Computed values

[HSE06@PBE] MgCdCl4, two-dimensional structure, uniaxially strained in-plane by +2%, normal to a shortest lattice vector, remaining dimensions unchanged: conduction band minimum below the vacuum level = 3.16 eV
[optB88-vdW] cubic KPbCl3: incompressibility = 25 GPa
[DFT (PBE)] PbSrTi2O6 (space group Pmm2, #25): ρ_calc = 5.811 g/cm³, average nearest-neighbor distance = 1.992 Å, a-axis length = 3.813 Å, lattice constant b = 7.668 Å, cell length c = 4.756 Å, average distance from the Ti site to its 6 nearest neighbors = 2.114 Å
[DFT (PBE)] Mg3Al2N4 (space group C2/c, #15), under uniaxial strain of +1.5% in the [001] direction: E(ε) − E(0) = 0.886 meV per atom, axial stress under uniaxial loading (tensile positive) = 2.035 GPa